transition-state theory on r2SCAN+rVV10 gives the reaction [C5H7O2]* + Ru(EtCp)2 → EtCp* + [C5H7O2]Ru(EtCp)* (Ru(EtCp)2 = bis(ethylcyclopentadienyl)ruthenium) at a full inhibitor layer of acetylacetone (enol) (bound by Hacac + OH* → C5H7O2* + H2O; 3.3 per nm²), less one molecule per cell, on amorphous HfO2 with 6.7 OH per nm² (1.19 nm² cell, gas at 10 Pa) (remark: not checked against measurements; crowded by its periodic images; from a constrained structure, not a true saddle; one patch of a glass that a learned potential made; with estimated vibrations) a log₁₀ of the Arrhenius prefactor for the surface reaction starting from the adsorbed state, in s⁻¹, at 250 °C of 12.5 and a log10 of the forward rate constant from the adsorbed state (s⁻¹) at 250 °C of -35.4. transition-state theory on r2SCAN+rVV10 gives the reaction tBuCOOH → O2CtBu* + H* (by O-H scission; tBuCOOH = pivalic acid) on amorphous Al<sub>2</sub>O<sub>3</sub> with 7.2 OH/nm² (10 Pa gas pressure, 1.11 nm² cell) (remark: this method missed its lab check on sticking probabilities; includes a surface proton's move; one patch of a glass that a learned potential made; the slab has a lower form; with estimated vibrations) a log₁₀ of the Arrhenius prefactor for the surface reaction starting from the adsorbed state, in s⁻¹, at 250 °C of 12.8 and a log10 of the forward rate constant from the adsorbed state (s⁻¹) at 250 °C of 9.6. transition-state theory on r2SCAN+rVV10 gives the reaction Ru(tmm)(CO)3 → Ru(tmm)(CO)2* + CO (Ru(tmm)(CO)3 = tricarbonyl(trimethylenemethane)ruthenium) at a full inhibitor layer of butanethiol (bound by BuSH + OH* → C4H9S* + H2O; 3.8 per nm²) on OH-terminated disordered RuO<sub>2</sub> layer on Ru(0001) at 3.8 OH/nm², modelling native ruthenium oxide (10 Pa gas pressure, 1.57 nm² cell) (remark: not checked against measurements; a higher saddle may lie on the way; from a constrained structure, not a true saddle; one patch of a glass that a learned potential made; other bonds change too; the true top may be higher; with estimated vibrations) a log₁₀ of the Arrhenius prefactor for the surface reaction starting from the adsorbed state, in s⁻¹, at 250 °C of 12.4 and a log10 of the forward rate constant from the adsorbed state (s⁻¹) at 250 °C of -19.5. transition-state theory on r2SCAN+rVV10 predicts that the reaction [C5H8N]* + Ru(EtCp)2 → EtCp* + [C5H8N]Ru(EtCp)* (Ru(EtCp)2 = bis(ethylcyclopentadienyl)ruthenium) at a full inhibitor layer of pentanenitrile (bound by BuCN → C5H8N* + ½ H2; 2.5 per nm²) on bare Ru(0001) surface (10 Pa gas pressure, 1.57 nm² cell) (remark: not checked against measurements; from a constrained structure, not a true saddle; with estimated vibrations) has a log₁₀ of the Arrhenius prefactor for the surface reaction starting from the adsorbed state, in s⁻¹, at 250 °C of 12.8 and a log10 of the forward rate constant from the adsorbed state (s⁻¹) at 250 °C of -27.0. transition-state theory on r2SCAN+rVV10 predicts that the reaction Mo(CO)6 → Mo(CO)5* + CO at a full inhibitor layer of butanoic acid (bound by nPrCOOH + OH* → C4H7O2* + H2O; 3.4 per nm²) on amorphous SiO<sub>2</sub> with 4.1 OH/nm² (10 Pa gas pressure, 1.45 nm² cell) (remark: not checked against measurements; one patch of a glass that a learned potential made; the slab has a lower form; with estimated vibrations) has a log₁₀ of the Arrhenius prefactor for the surface reaction starting from the adsorbed state, in s⁻¹, at 250 °C of 12.1 and a log10 of the forward rate constant from the adsorbed state (s⁻¹) at 250 °C of -2.1. transition-state theory on r2SCAN+rVV10 gives the reaction RuO4 → RuO4* (in which the surface's Si-N bond parts) at a full inhibitor layer of octylphosphonic acid (bound by OctPO3H2 + NH2* → PC8H18O3* + NH3; 4.3 per nm²) on a-Si<sub>3</sub>N<sub>4</sub> with 4.3 NH<sub>2</sub>/nm² and 4.3 NH/nm² (10 Pa gas pressure, 1.16 nm² cell) (remark: not checked against measurements; from a constrained structure, not a true saddle; its edge-sharing tetrahedra may be unusually reactive; one patch of a glass that a learned potential made; the slab has a lower form; with estimated vibrations) a log₁₀ of the Arrhenius prefactor for the surface reaction starting from the adsorbed state, in s⁻¹, at 250 °C of 12.3 and a log10 of the forward rate constant from the adsorbed state (s⁻¹) at 250 °C of -38.6. transition-state theory on r2SCAN+rVV10 predicts that the reaction Hf(NEtMe)4 → C12H31HfN4* + H* (by C-H scission; Hf(NEtMe)4 = tetrakis(ethylmethylamido)hafnium) at a full inhibitor layer of acetylacetone (enol) (bound by Hacac → C5H7O2* + ½ H2; 2.7 per nm²) on bare Cu(111) (1.48 nm² cell, gas at 10 Pa) (remark: not checked against measurements; the inhibitors move aside, over an unknown barrier; with estimated vibrations) has a log₁₀ of the Arrhenius prefactor for the surface reaction starting from the adsorbed state, in s⁻¹, at 250 °C of 13.1 and a log10 of the forward rate constant from the adsorbed state (s⁻¹) at 250 °C of -3.7. transition-state theory on r2SCAN+rVV10 predicts that the reaction Mo(NtBu)2(NMe2)2 → Mo(NtBu)(NMe2)2* + NtBu* (Mo(NtBu)2(NMe2)2 = bis(tert-butylimido)bis(dimethylamido)molybdenum) at a full inhibitor layer of butylphosphonic acid (bound by BuPO3H2 → PC4H10O3* + ½ H2; 5.4 per nm²) on bare W(110) surface (10 Pa gas pressure, 1.48 nm² cell) (remark: not checked against measurements; a structure isn't fully relaxed; a surface atom is drawn up, over an unknown barrier; from a constrained structure, not a true saddle; its electronic state is in doubt; the inhibitors move aside, over an unknown barrier; the top may be a constrained point on the way into the layer; with estimated vibrations) has a log₁₀ of the Arrhenius prefactor for the surface reaction starting from the adsorbed state, in s⁻¹, at 250 °C of 9.3 and a log10 of the forward rate constant from the adsorbed state (s⁻¹) at 250 °C of -97.2. transition-state theory on r2SCAN+rVV10 gives the reaction toluidine → C7H8N* + H* (by C-H scission, with the H going to the surface's N; toluidine = p-toluidine) on clean (100) surface of TiN (10 Pa gas pressure, 1.16 nm² cell) (remark: this method missed its lab check on sticking probabilities; with estimated vibrations) a log₁₀ of the Arrhenius prefactor for the surface reaction starting from the adsorbed state, in s⁻¹, at 250 °C of 13.2 and a log10 of the forward rate constant from the adsorbed state (s⁻¹) at 250 °C of 2.0. transition-state theory on r2SCAN+rVV10 predicts that the reaction Ru(tmm)(CO)3 → Ru(tmm)(CO)2* + CO* (Ru(tmm)(CO)3 = tricarbonyl(trimethylenemethane)ruthenium) at a full inhibitor layer of aniline (bound by aniline → C6H6N* + H*; 4.5 per nm²) on clean C54-TiSi<sub>2</sub>(001) (10 Pa gas pressure, 1.57 nm² cell) (remark: not checked against measurements; from a constrained structure, not a true saddle; the inhibitors move aside, over an unknown barrier; the slab has a lower form; with estimated vibrations) has a log₁₀ of the Arrhenius prefactor for the surface reaction starting from the adsorbed state, in s⁻¹, at 250 °C of 11.4 and a log10 of the forward rate constant from the adsorbed state (s⁻¹) at 250 °C of -31.4. transition-state theory on r2SCAN+rVV10 predicts that the reaction O-H* + HfCp2Cl2 → O-Hf(C5H5)Cl2* + CpH (with further changes of bonds; HfCp2Cl2 = dichlorobis(cyclopentadienyl)hafnium) on amorphous TiO<sub>2</sub> with 4.1 OH/nm² (10 Pa gas pressure, 1.46 nm² cell) (remark: this method missed its lab check on sticking probabilities; one patch of a glass that a learned potential made; with estimated vibrations) has a log₁₀ of the Arrhenius prefactor for the surface reaction starting from the adsorbed state, in s⁻¹, at 250 °C of 12.6 and a log10 of the forward rate constant from the adsorbed state (s⁻¹) at 250 °C of 6.1. transition-state theory on r2SCAN+rVV10 gives the reaction O-H* + Ru(EtCp)2 → O-Ru(EtCp)* + EtCpH (Ru(EtCp)2 = bis(ethylcyclopentadienyl)ruthenium) at a full inhibitor layer of (dimethylamino)trimethylsilane (bound by SiMe3(NMe2) + H* → SiC3H9* + C2H7N; 3.4 per nm²), less one molecule per cell, on OH/H-terminated Si(100)-(2×1) (one of each per dimer, all OH on the same side of the dimer row) (10 Pa gas pressure, 1.18 nm² cell) (remark: not checked against measurements; a higher saddle may lie on the way; a spectator ligand has slipped on or left its metal; an unconfirmed saddle; with estimated vibrations) a log₁₀ of the Arrhenius prefactor for the surface reaction starting from the adsorbed state, in s⁻¹, at 250 °C of 11.1 and a log10 of the forward rate constant from the adsorbed state (s⁻¹) at 250 °C of -26.1.